Calculated properties

NF$_3$* on β-Ga$_2$O$_3$(010) fluorinated with 2.9 on-top and 8.7 bridging F per nm² (coverage 0.73 per nm², intact) was studied in r2SCAN+rVV10 in VASP (remark: not checked against measurements; the surface is metastable, as it has a lower form), where its adsorption energy E$_{ads}$ (negative = exothermic) equals -0.55 eV.

Within optB88-vdW//rev-vdW-DF2, CH$_3$CH(CH$_3$)OH on I/Mo(110) at an I precoverage of 5.3 atoms/nm² (1.12 nm² cell) (remark: the same calculation in rev-vdW-DF2 missed its lab check on clean surfaces) is found to have an E$_{ads}$ (negative if bound) of -0.81 eV and a shift in adsorption energy vs. the clean surface (positive if weaker) of 0.27 eV.

Within r2SCAN+rVV10, Hf(NMe2)4 on the clean Au(111) surface (coverage 0.86 per nm², intact) (remark: this method missed its lab check; the real surface's reconstruction is left out) is found to have an adsorption energy E$_{ads}$ (negative = exothermic) of -2.01 eV.

acetone adsorbed on Si(111), with one H on each top Si atom (coverage 0.87 per nm², intact) was studied in HSE06-D3//r2SCAN+rVV10 (remark: not checked against measurements; at best metastable, as a reacted form is lower in r2SCAN+rVV10), where its adsorption energy E$_{ads}$ (negative = exothermic) equals -0.29 eV.

GaMe3 adsorbed on fluorinated α-Al2O3(0001), with 5.1 terminal F and 5.1 bridging F per nm² (coverage 0.73 per nm², intact) was studied in r2SCAN+rVV10 (remark: not checked against measurements; partly dissociated, with a bond stretched by over 18%; at best metastable, as a reacted form is lower in r2SCAN+rVV10; a bond of the surface opens), where its adsorption energy E$_{ads}$ (negative = exothermic) equals -1.05 eV.

CH$_4$ adsorbed on the Al(CH$_3$)-precovered (6.6 nm⁻²), Al/Co-terminated CoAl(110) surface (0.91 nm² cell) was studied in r2SCAN+rVV10//rev-vdW-DF2 (remark: the same calculation in rev-vdW-DF2 missed its lab check on clean surfaces; the slab's lower magnetic state isn't used), where its E$_{ads}$ (negative if bound) equals -0.10 eV and its shift in adsorption energy vs. the clean surface (positive if weaker) equals 0.02 eV.

Within RPBE//rev-vdW-DF2, CH3 adsorbed on Al-terminated Al3Ta(110) precovered with 3.6 N(CH3)2 per nm² (1.4 nm² cell) (remark: the same calculation in rev-vdW-DF2 missed its lab check on clean surfaces) is found to have an E$_{ads}$ (negative if bound) of -1.43 eV and a shift in adsorption energy vs. the clean surface (positive if weaker) of 0.36 eV.

Hf(NEtMe)4 adsorbed on GaN(0001), with OH on three in four of the top Ga atoms and H2O on the rest (coverage 0.95 per nm², intact) was studied in rev-vdW-DF2//r2SCAN+rVV10 (remark: not checked against measurements; the slab has an unscreened polarization field; the surface is metastable, as it has a lower form), where its adsorption energy E$_{ads}$ (negative = exothermic) equals -0.62 eV.

Within RPBE-D3//r2SCAN+rVV10, MoO$_2$Cl$_2$ on the GaAs(100) 2×2 reconstruction, As-dimer terminated, one H per dimer (coverage 0.78 per nm², intact) (remark: not checked against measurements) is found to have an adsorption energy E$_{ads}$ (negative = exothermic) of -0.74 eV.

Within rev-vdW-DF2//r2SCAN+rVV10, GeH$_4$* on rutile TiO$_2$(110) fluorinated with 5.2 on-top and 5.2 bridging F per nm² (coverage 0.87 per nm², intact) (remark: not checked against measurements; depends on the slab's thickness; the surface is metastable, as it has a lower form; at best metastable, as a reacted form is lower in r2SCAN+rVV10) is found to have an adsorption energy E$_{ads}$ (negative = exothermic) of -0.15 eV.

Within HSE06-D3//r2SCAN+rVV10, WF$_6$/Ge(111):H, with each top-layer Ge bonded to a single H (coverage 0.80 per nm², intact) (remark: not checked against measurements; the program warned about an electronic state; the gap nearly closes, so it's sensitive to the cell and method) is found to have an adsorption energy E$_{ads}$ (negative = exothermic) of -0.30 eV.

Ru(cymene)(tmm) adsorbed on Ru(0001) precovered with 3.8 NH per nm² (1.59 nm² cell, cymene: p-cymene, tmm: trimethylenemethane) was studied in RPBE//rev-vdW-DF2 (remark: the same calculation in rev-vdW-DF2 missed its lab check on clean surfaces), where its E$_{ads}$ (negative if bound) equals 1.99 eV and its shift in adsorption energy vs. the clean surface (positive if weaker) equals 0.95 eV.

CoCp2 adsorbed on bare W(110) (coverage 0.88 per nm², intact) was studied in rev-vdW-DF2 (remark: the same calculation in r2SCAN+rVV10 missed its lab check; partly dissociated, with a bond stretched by over 18%), where its adsorption energy E$_{ads}$ (negative = exothermic) equals -4.76 eV.

Within r2SCAN+rVV10, CO2 adsorbed on bare rutile SnO2(110) (coverage 0.78 per nm², intact) (remark: depends on the slab's thickness) is found to have an adsorption energy E$_{ads}$ (negative = exothermic) of -0.80 eV.

SiHCl$_3$ adsorbed on Si-terminated tetragonal WSi$_2$(112) precovered with 4.0 N(CH$_3$)$_2$ per nm² (1.24 nm² cell) was studied in optB88-vdW//rev-vdW-DF2 (remark: the same calculation in rev-vdW-DF2 missed its lab check on clean surfaces), where its E$_{ads}$ (negative if bound) equals -0.51 eV and its shift in adsorption energy vs. the clean surface (positive if weaker) equals -0.01 eV.

Within RPBE//rev-vdW-DF2, SiH$_3$Cl adsorbed on the PF$_3$-precovered (2.6 nm⁻²), Ni/Si-terminated NiSi(111) surface (1.16 nm² cell) (remark: the same calculation in rev-vdW-DF2 missed its lab check on clean surfaces; an adsorbed state may be short-lived) is found to have an E$_{ads}$ (negative if bound) of 0.46 eV and a shift in adsorption energy vs. the clean surface (positive if weaker) of 0.28 eV.

adsorbed Cl atom on δ-phase Ni$_2$Si(100) (setting b < a < c) with Ni termination and a precoverage of 3.8 SiCl per nm² (1.05 nm² cell) was studied in rev-vdW-DF2 (remark: this method missed its lab check on clean surfaces), where its E$_{ads}$ (negative if bound) equals -3.38 eV and its shift in adsorption energy vs. the clean surface (positive if weaker) equals 0.19 eV.

Within r2SCAN+rVV10//rev-vdW-DF2, Si$_2$Cl$_6$ adsorbed on Si-terminated Mo$_3$Si(110) precovered with 5.9 Br per nm² (1.35 nm² cell) (remark: the same calculation in rev-vdW-DF2 missed its lab check on clean surfaces) is found to have an E$_{ads}$ (negative if bound) of -0.47 eV.

dmbd adsorbed on Al/Ru-terminated RuAl(110) (dmbd: 2,3-dimethylbutadiene) was studied in rev-vdW-DF2 (remark: this method missed its lab check), where its E$_{ads}$ (negative if bound) equals -2.27 eV and its ΔE$_{form}$ (ref. CH$_4$(g) and H$_2$(g)) equals 3.54 eV.

CF$_2$ adsorbed on fluorinated bixbyite Y$_2$O$_3$(111) with 9.3 F per nm² (coverage 0.52 per nm², intact) was studied in HSE06-D3//r2SCAN+rVV10 (remark: not checked against measurements; one of several forms of this termination; at best metastable, as a reacted form is lower in r2SCAN+rVV10), where its adsorption energy E$_{ads}$ (negative = exothermic) equals -1.79 eV.

Within rev-vdW-DF2, SiF3N(CH3)2 adsorbed on Si-terminated ZrSi2(021) (axes c < a < b) (remark: this method missed its lab check) is found to have an E$_{ads}$ (negative if bound) of -0.50 eV and a formation energy relative to CH$_4$(g), NH$_3$(g), SiH$_4$(g), HF(g) and H$_2$(g) of -3.08 eV.

acetic acid adsorbed on bare InAs(110) (coverage 0.64 per nm², intact) was studied in rev-vdW-DF2//r2SCAN+rVV10 (remark: the same calculation in r2SCAN+rVV10 missed its lab check), where its adsorption energy E$_{ads}$ (negative = exothermic) equals -0.81 eV.

SiH3CH3 adsorbed on Si-terminated NbSi2(10-12) precovered with 7.8 CH3 per nm² (1.53 nm² cell) was studied in optB88-vdW//rev-vdW-DF2 (remark: the same calculation in rev-vdW-DF2 missed its lab check on clean surfaces; the surface itself rearranges; may include a further rebuilding of the surface), where its E$_{ads}$ (negative if bound) equals -0.39 eV.

OH adsorbed on bare GaP(110) (coverage 0.80 per nm², intact) was studied in ωB97M-V//r2SCAN+rVV10 (remark: the same calculation in r2SCAN+rVV10 missed its lab check), where its adsorption energy E$_{ads}$ (negative = exothermic) equals -2.35 eV.